crystal & space group & case & functional & four-phonon scattering fraction for heat-carrying phonons at 300 K (BTE, HSE06) [%] & Λ$_{50}$ at 300 K (phonon BTE, HSE06) [nm] \\
\hline
orthorhombic La$_2$O$_5$Ti & - & temperature: 300 & DFT-HSE06 & 10.2 & 19.7 \\
La$_4$MgMo$_2$O$_{12}$ & P-1 & temperature: 300 & DFT-HSE06 & 17.6 & 9.3 \\